Computed values

C10H6N2O4Se2 in P21/c
functional: r2SCAN+rVV10 shifted to the HSE06 gap
refractive index extrapolated to infinite wavelength: 2.01
high-frequency dielectric constant ε_∞: 4.03
index of refraction at 589 nm: 1.66
Δn (long-wavelength limit): 0.407
birefringence value (Δn) at λ = 589 nm: 0.836
E_onset (direct absorption, α = 1/μm): 1.89 eV

Ra3Se4Sr in Cmmm, #65
functional: r2SCAN+rVV10 shifted to the HSE06 gap
refractive index extrapolated to infinite wavelength: 2.17
high-frequency dielectric constant ε_∞: 4.72
index of refraction at 589 nm: 2.29
Δn (long-wavelength limit): 0.003
birefringence value (Δn) at λ = 589 nm: 0.005
Abbe number: 12

Ca2AlCrO5 in Ima2
functional: r2SCAN+U shifted to the HSE06 gap
refractive index extrapolated to infinite wavelength: 1.85
high-frequency dielectric constant ε_∞: 3.43
index of refraction at 589 nm: 1.88
Δn (long-wavelength limit): 0.062
birefringence value (Δn) at λ = 589 nm: 0.068
Abbe number: 41

NbO8Ti3 in Cmc21, #36
functional: r2SCAN+U shifted to the HSE06 gap
refractive index extrapolated to infinite wavelength: 2.74
high-frequency dielectric constant ε_∞: 7.49
index of refraction at 589 nm: 1.81
Δn (long-wavelength limit): 0.531
birefringence value (Δn) at λ = 589 nm: 0.433
E_onset (direct absorption, α = 1/μm): 1.11 eV

Cl6Cs2PbPd in Fm-3m, #225
functional: r2SCAN+rVV10 shifted to the HSE06 gap
refractive index extrapolated to infinite wavelength: 2.42
high-frequency dielectric constant ε_∞: 5.84
index of refraction at 589 nm: 3.43
E_onset (direct absorption, α = 1/μm): 1.59 eV
computed offset of the absorption onset above the band gap: 0.03 eV
E_onset (direct absorption, α = 10/μm): 1.83 eV

Ag5CoF8 in I-4, #82
functional: r2SCAN+U shifted to the HSE06 gap
refractive index extrapolated to infinite wavelength: 2.16
high-frequency dielectric constant ε_∞: 4.65
Δn (long-wavelength limit): 0.345
birefringence value (Δn) at λ = 589 nm: 0.253
E_onset (direct absorption, α = 1/μm): 1.45 eV
computed offset of the absorption onset above the band gap: 0.01 eV

H4K5NS17Sn5Zn4 in I-4m2, #119
functional: r2SCAN+rVV10 shifted to the HSE06 gap
refractive index extrapolated to infinite wavelength: 2.08
high-frequency dielectric constant ε_∞: 4.32
index of refraction at 589 nm: 2.18
Δn (long-wavelength limit): 0.004
birefringence value (Δn) at λ = 589 nm: 0.011
E_onset (direct absorption, α = 1/μm): 2.78 eV

F15Ga3In14O8Pt2 in R-3, #148
functional: r2SCAN shifted to the HSE06 gap
refractive index extrapolated to infinite wavelength: 2.17
high-frequency dielectric constant ε_∞: 4.73
index of refraction at 589 nm: 2.33
Δn (long-wavelength limit): 0.017
birefringence value (Δn) at λ = 589 nm: 0.032
Abbe number: 8.8

F4In2Mn in I4/mmm, #139
functional: r2SCAN+U shifted to the HSE06 gap
refractive index extrapolated to infinite wavelength: 1.99
high-frequency dielectric constant ε_∞: 3.97
index of refraction at 589 nm: 2.10
Δn (long-wavelength limit): 0.007
birefringence value (Δn) at λ = 589 nm: 0.015
Abbe number: 12

Br6K2Te in P4/mnc, #128
functional: r2SCAN+rVV10 shifted to the HSE06 gap
refractive index extrapolated to infinite wavelength: 2.21
high-frequency dielectric constant ε_∞: 4.88
index of refraction at 589 nm: 2.42
Δn (long-wavelength limit): 0.020
birefringence value (Δn) at λ = 589 nm: 0.027
Abbe number: 6.1

K2O10UW2 in Pnma, #62
functional: r2SCAN shifted to the HSE06 gap
refractive index extrapolated to infinite wavelength: 1.94
high-frequency dielectric constant ε_∞: 3.78
index of refraction at 589 nm: 1.99
Δn (long-wavelength limit): 0.017
birefringence value (Δn) at λ = 589 nm: 0.034
Abbe number: 27

Ag2MnSnSe4 in Pmn21
functional: r2SCAN+rVV10 shifted to the HSE06 gap
refractive index extrapolated to infinite wavelength: 2.73
high-frequency dielectric constant ε_∞: 7.48
index of refraction at 589 nm: 2.77
Δn (long-wavelength limit): 0.077
birefringence value (Δn) at λ = 589 nm: 0.410
E_onset (direct absorption, α = 1/μm): 1.21 eV

AsHSe2 in P-1, #2
functional: r2SCAN+rVV10 shifted to the HSE06 gap
refractive index extrapolated to infinite wavelength: 3.78
high-frequency dielectric constant ε_∞: 14.3
index of refraction at 589 nm: 3.31
Δn (long-wavelength limit): 1.642
birefringence value (Δn) at λ = 589 nm: 0.276
E_onset (direct absorption, α = 1/μm): 0.49 eV

Er3FO10Si3 in P21/c, #14
functional: r2SCAN shifted to the HSE06 gap
refractive index extrapolated to infinite wavelength: 1.72
high-frequency dielectric constant ε_∞: 2.94
index of refraction at 589 nm: 1.73
Δn (long-wavelength limit): 0.030
birefringence value (Δn) at λ = 589 nm: 0.031
Abbe number: 71

NaMnBO3 in C2/c
functional: r2SCAN+U shifted to the HSE06 gap
refractive index extrapolated to infinite wavelength: 1.71
high-frequency dielectric constant ε_∞: 2.91
index of refraction at 589 nm: 1.73
Δn (long-wavelength limit): 0.050
birefringence value (Δn) at λ = 589 nm: 0.053
Abbe number: 46

Br3ClPb2 in C2/m, #12
functional: r2SCAN shifted to the HSE06 gap+SOC
refractive index extrapolated to infinite wavelength: 2.22
high-frequency dielectric constant ε_∞: 4.92
index of refraction at 589 nm: 2.35
Δn (long-wavelength limit): 0.078
birefringence value (Δn) at λ = 589 nm: 0.096
Abbe number: 12

NpO6ScSr in P-31c, #163
functional: r2SCAN shifted to the HSE06 gap+SOC
refractive index extrapolated to infinite wavelength: 2.01
high-frequency dielectric constant ε_∞: 4.05
index of refraction at 589 nm: 2.09
Δn (long-wavelength limit): 0.160
birefringence value (Δn) at λ = 589 nm: 0.183
Abbe number: 16

AgBr5Na4 in R-3m, #166
functional: r2SCAN+rVV10 shifted to the HSE06 gap
refractive index extrapolated to infinite wavelength: 1.78
high-frequency dielectric constant ε_∞: 3.15
index of refraction at 589 nm: 1.81
Δn (long-wavelength limit): 0.008
birefringence value (Δn) at λ = 589 nm: 0.010
Abbe number: 33

C12H20 in P-1, #2
functional: r2SCAN+rVV10 shifted to the HSE06 gap
refractive index extrapolated to infinite wavelength: 1.68
high-frequency dielectric constant ε_∞: 2.82
index of refraction at 589 nm: 1.70
Δn (long-wavelength limit): 0.135
birefringence value (Δn) at λ = 589 nm: 0.154
Abbe number: 45

PtSnTe in Pca21
functional: r2SCAN shifted to the HSE06 gap+SOC
refractive index extrapolated to infinite wavelength: 5.07
high-frequency dielectric constant ε_∞: 25.7
index of refraction at 589 nm: 5.41
Δn (long-wavelength limit): 0.116
birefringence value (Δn) at λ = 589 nm: 0.267
E_onset (direct absorption, α = 1/μm): 0.47 eV

BiSe3Y in R3m, #160
functional: r2SCAN+rVV10 shifted to the HSE06 gap
refractive index extrapolated to infinite wavelength: 3.19
high-frequency dielectric constant ε_∞: 10.1
index of refraction at 589 nm: 3.93
Δn (long-wavelength limit): 0.182
birefringence value (Δn) at λ = 589 nm: 0.498
E_onset (direct absorption, α = 1/μm): 1.70 eV

AgO5SeTa in Pbcm, #57
functional: r2SCAN shifted to the HSE06 gap
refractive index extrapolated to infinite wavelength: 2.03
high-frequency dielectric constant ε_∞: 4.12
index of refraction at 589 nm: 2.08
Δn (long-wavelength limit): 0.049
birefringence value (Δn) at λ = 589 nm: 0.056
Abbe number: 28

Br6ClKTc in P1, #1
functional: r2SCAN+rVV10 shifted to the HSE06 gap
refractive index extrapolated to infinite wavelength: 2.29
high-frequency dielectric constant ε_∞: 5.23
index of refraction at 589 nm: 2.67
Δn (long-wavelength limit): 0.715
birefringence value (Δn) at λ = 589 nm: 1.174
E_onset (direct absorption, α = 1/μm): 2.33 eV

BaCI2N2Sr in Cm, #8
functional: r2SCAN+rVV10 shifted to the HSE06 gap
refractive index extrapolated to infinite wavelength: 1.93
high-frequency dielectric constant ε_∞: 3.71
index of refraction at 589 nm: 1.98
Δn (long-wavelength limit): 0.224
birefringence value (Δn) at λ = 589 nm: 0.248
Abbe number: 27